{"compound": "orthorhombic BiSbS2I2", "space_group": "Pmn21", "method": "r2SCAN+D3(BJ)", "heat of formation [eV atom⁻¹]": -0.6}
{"compound": "hexagonal Al2CuIr", "space_group": "P63mc", "system": "Co dopant on an Ir site, on 1 of 8 sublattice sites", "method": "PBEsol", "DOS within ~0.4 eV of EF [states/eV per atom]": 0.427}